r²SCAN+rVV10 run on K2MgCd3Bi4 (P-4m2) finished: D(EF) = 0.422 per eV per atom
r2SCAN meta-GGA run on ZnHgSr (No. 194) finished: D(EF) = 0.65 per eV per atom